DFT results

- amorphous Si3N4 with 4.3 NH2 and 4.3 NH per nm², carrying the product of Ru(dmbd)(CO)3 → Ru(dmbd)(CO)2* + CO, H2 adsorbed, 1.16 nm² cell: r2SCAN+rVV10 (remark: one patch of a glass that a learned potential made; the slab has a lower form) shortest adsorbate–surface H–Si distance (H of the adsorbate, Si of the surface) 3.06 Å, Bader charge of the adsorbate -0.01 e
- bare Si0.5Ge0.5(100) in the p(2×2) buckled-dimer reconstruction, methylsilane adsorbed, 1.22 nm² cell: r2SCAN+rVV10 (remark: one random arrangement of the alloy) shortest adsorbate–surface H–Si distance (H of the adsorbate, Si of the surface) 1.76 Å, maximum Si-H bond strain in the molecule on adsorption 5 %